{"compound": "perovskite-type KNbO3", "system": "(110) thin film at a biaxial misfit strain of +2%, Cm symmetry, a ≤ b in pseudocubic notation", "method": "r2SCAN+rVV10", "remark": "this method missed its lab check; functionals give different space groups; the cell is polar, so this may be a frozen ferroelectric's response; one mode may be slightly unstable; r2SCAN+rVV10 missed a lab check of how strain shifts anatase's soft mode", "soft TO mode frequency for E ∥ a [cm^-1]": 225, "frequency of the soft mode polarized along b [cm^-1]": 225, "frequency of the c-polarised soft phonon [cm^-1]": 232, "a-axis soft-mode contribution normalized to the a-axis ionic dielectric constant": 0.45, "proportion of the ionic dielectric response along b arising from the soft phonon": 0.45, "relative contribution of the soft mode to the lattice dielectric constant along c": 0.16}
{"compound": "perovskite LaLuO3", "system": "(110) film at 0% biaxial strain, space group P-1, pseudocubic axes a ≤ b", "method": "PBEsol", "remark": "the same calculation in r2SCAN+rVV10 missed its lab check; r2SCAN+rVV10 missed a lab check of how strain shifts anatase's soft mode", "soft TO mode frequency for E ∥ a [cm^-1]": 125, "frequency of the soft mode polarized along b [cm^-1]": 83, "frequency of the c-polarised soft phonon [cm^-1]": 125, "a-axis soft-mode contribution normalized to the a-axis ionic dielectric constant": 0.21, "proportion of the ionic dielectric response along b arising from the soft phonon": 0.48, "relative contribution of the soft mode to the lattice dielectric constant along c": 0.20}